We ran DFT-r2SCAN on SrCaAg2 (110) (No. 123) (t_film = 8.0 Å) and found that its average nearest-neighbor distance is 3.134 Å, its vertical distance between the film's topmost and bottommost nuclei is 5.655 Å and its min. internuclear distance is 3.001 Å.